First-principles data

## Ge3Si3N8 (Imm2), -4.5% strain along [100], no Poisson relaxation
GGA-PBE results
calculated energy gap: 2.4 eV

## VSnS4 (P3m1), biaxial ε∥ = -2.25%, (0001) plane
HSE results
maximum atom-resolved spin moment: 1.284 μB